PBEsol predicts that the (11-20) surface plane of ZnCo<sub>3</sub> [P-6m2] (6.3 Å film) has a calculated band-gap energy of 0.00 eV.
AM05 predicts that BiCaSbO<sub>6</sub> [P312] has a conduction-band effective mass of 0.42 m0.
r2SCAN predicts that Pt<sub>5</sub>Rh<sub>3</sub>Ag [Fmm2] has a mean nearest-neighbour (NN) distance of silver for a coordination number of 12 of 2.785 Å.
HSE06 predicts that the (0001) surface plane of CoMn<sub>3</sub> [P6<sub>3</sub>/mmc] (3.9 Å film) has a calculated band-gap energy of 0.00 eV.
HSE06 gives BeZnTe2 [P3m1] a calculated largest energy gap near the Fermi level of 2.525 eV and a calculated highest occupied to lowest unoccupied eigenvalue gap of 2.525 eV.
HSE06 gives Hf on the Ta site (Hf<sub>Ta</sub>) in RhTa [P4/nmm] (1 in 16) (remark: doubtful: it includes the strain energy of another functional's geometry) a substitution energy of -0.06 eV.
PBEsol gives Sn on the Sb site (Sn<sub>Sb</sub>) in Sr<sub>2</sub>Sb [I4/mmm] (1 in 10) a total magnetic moment per cell of 0.999 Bohr magnetons and a largest atomic spin magnetic moment of 0.015 Bohr magnetons.
r2SCAN+D3(BJ)-ATM gives the (100) surface plane of InCuAg<sub>3</sub> [Pnma] (7.0 Å film) an average DOS within approximately ±0.2 eV of the Fermi level of 0.300 states/eV per atom.
HISS predicts that Fe on the Zn site (Fe<sub>Zn</sub>) (site 3 of 4) in Zn<sub>6</sub>SSe<sub>5</sub> [Pmm2] (1 in 24) has a calculated largest energy gap near the Fermi level of 2.873 eV, a calculated highest occupied to lowest unoccupied eigenvalue gap of 2.873 eV, a total magnetic moment per cell of 4 Bohr magnetons and a largest atomic spin magnetic moment of 3.631 Bohr magnetons.
HSE06 gives BaSeAsPO<sub>8</sub> [Cm] (remark: doubtful) a hole eff. mass (directional harmonic avg.) of 1.872 m0.
vdW-DF3-opt2 gives the (110) surface plane of Zn<sub>3</sub>AuCa [Cmcm] (20.5 Å film) an E<sub>vac</sub> − E<sub>F</sub> of 3.99 eV.
PBEsol gives GaIn<sub>2</sub>P<sub>2</sub>As [Cm] a hole eff. mass (directional harmonic avg.) of 0.084 m0, an isotropic shear modulus μ (Hill approximation) of 35.18 GPa, a modulus of elasticity (Hill average) of 89.92 GPa, a ν<sub>H</sub> of 0.278 and a Vickers hardness (empirical model) of 5.312 GPa.
HSE06 predicts that Ni<sub>6</sub>PtMn<sub>5</sub> [Pmmm] has a largest atomic spin magnetic moment of 4.037 Bohr magnetons.
OFR2 predicts that a neutral Si interstitial (Si<sub>i</sub>) in ordered Sr<sub>0.5</sub>Ca<sub>0.5</sub>ZnSi [P-3m1] (24-atom cell) has an average DOS within approximately ±0.4 eV of the Fermi level of 0.335 states/eV per atom.
HSE06 gives a slab model of the (001) surface of MoTaB (about 8 Å thick (on the ordered crystal's own axes), with W for the outermost Mo) a calculated band-gap energy of 0.00 eV.
PBEsol gives the (11-20) surface plane of GaB<sub>3</sub>N<sub>3</sub>P [P3m1] (7.2 Å film) a γ<sub>surf</sub> of 0.10 J/m².